DFT results

## monoclinic LaVOSe₂ (C2/m)
PBEsol results
net magnetic moment μ: 0.40 μB per atom